Ta$_3$W$_5$ in R$\bar{3}$m | r2SCAN meta-GGA | volume: 17 Å³/atom
Cu$_5$Ge in R32 | r2SCAN meta-GGA | volume: 12 Å³/atom
Zr$_4$AuIn$_3$ in P4/mmm | r2SCAN+rVV10 | volume: 21 Å³/atom
Cu2MgSiTe4 in I-42m | HSE06 hybrid DFT | volume: 28 Å³/atom
Sr3Bi5O12 in Ia-3d | r2SCAN meta-GGA | volume: 17 Å³/atom
Pb$_6$WO$_6$(BO$_3$)$_2$ in Cmcm | r2SCAN+rVV10 | volume: 16 Å³/atom
LiMn$_2$(PO$_4$)(P$_2$O$_7$) in C2 | r2SCAN meta-GGA | volume: 12 Å³/atom
TmTa$_2$B$_6$ in P6/mmm | r2SCAN meta-GGA | volume: 10 Å³/atom
Ag2AuF in R3m | r2SCAN meta-GGA | volume: 15 Å³/atom
Sr$_3$Cu$_2$Si$_3$ in Amm2 | r2SCAN meta-GGA | volume: 26 Å³/atom
ScAu$_3$ in Pmmn | r2SCAN meta-GGA | volume: 18 Å³/atom
Fe7Ga in I4/mmm | r2SCAN+rVV10 | volume: 12 Å³/atom